{"compound": "YGa₂", "system": "(11-20) film, approx. thickness 13 Å, Si instead of the outermost Ga", "method": "r2SCAN", "density of states within about 0.2 eV of the Fermi level [states/eV per atom]": 0.424}
{"compound": "(010) ZrNbZn₂ surface", "space_group": "Amm2, #38", "system": "film thickness 6.3 Å", "method": "optB88-vdW", "density of states within about 0.2 eV of the Fermi level [states/eV per atom]": 1.113}
{"compound": "(010) FeNiB₂ surface", "space_group": "Amm2, #38", "system": "film thickness 5.8 Å", "method": "PBE", "density of states within about 0.2 eV of the Fermi level [states/eV per atom]": 0.637, "spin polarisation near the Fermi level [%]": -20.77, "largest spin moment on one atom [μB]": 2.006}
{"compound": "HfZrS3Te", "space_group": "Cm", "method": "LDA", "remark": "doubtful", "density of states within about 0.2 eV of the Fermi level [states/eV per atom]": 0.117}